Calculations on the first transition state in the aqueous cleavage of the Ge-O bond of Ge(GeH3)2(OH)-OGeH3 (a cluster model of germanium's native oxide) by H3PO4 (3 further explicit waters, etchant at 1 mol/L, associative path; at this point: Ge-O forms and H transfer) with B3LYP-D4/C-PCM yield an internuclear distance of the scissile Ge–O bond to the leaving group of 1.840 angstrom, a magnitude of the unstable-mode frequency of 571 cm-1, an incipient Ge–O bond length of 2.507 angstrom and a ∠(forming bond, bond to LG) of 86 deg.
With B3LYP-D4/C-PCM, we obtain for the second intermediate in the aqueous cleavage of the Ge-O bond of Ge(OH)3-OGe(OH)3 (a cluster model of GeO2) by water (6 further explicit waters, in pure water, associative path; at this point: adduct) an internuclear distance of the scissile Ge–O bond to the leaving group of 1.932 angstrom.
With B3LYP-D4/C-PCM, we obtain for the second transition state in the aqueous cleavage of the Ge-O bond of GeH3-OH by OH⁻ (3 further explicit waters, etchant at 1 mol/L, associative path; at this point: Ge-O breaks and H transfer) an internuclear distance of the scissile Ge–O bond to the leaving group of 2.348 angstrom and a magnitude of the unstable-mode frequency of 630 cm-1.
Calculations on the fourth transition state in the aqueous cleavage of the Ge-O bond of Ge(OH)-OGeOH (a cluster model of GeO) by HF with H3O⁺ (3 further explicit waters, etchant at 1 mol/L, its parts already together, associative path; at this point: Ge-O forms and Ge-O breaks) with B3LYP-D4/C-PCM yield an internuclear distance of the scissile Ge–O bond to the leaving group of 3.460 angstrom, a magnitude of the unstable-mode frequency of 32 cm-1, an incipient Ge–O bond length of 2.078 angstrom and a ∠(forming bond, bond to LG) of 146 deg.
With B3LYP-D4/C-PCM, we obtain for the second transition state in the aqueous cleavage of the Ge-O bond of Ge(GeH3)3-OH (a cluster model of germanium) by water (3 further explicit waters, in pure water, associative path; at this point: Ge-O breaks and 2 H transfers) an internuclear distance of the scissile Ge–O bond to the leaving group of 2.373 angstrom and a magnitude of the unstable-mode frequency of 316 cm-1.
Calculations on the Ge(OH)3-OGe(OH)3 cluster model of GeO2 at the second transition state of germanium–oxygen bond scission by HF2⁻ in aqueous medium (1 further explicit water, etchant at 1 mol/L, associative path; at this point: H transfer) with B3LYP-D4/C-PCM yield an internuclear distance of the scissile Ge–O bond to the leaving group of 1.995 angstrom and a magnitude of the unstable-mode frequency of 99 cm-1.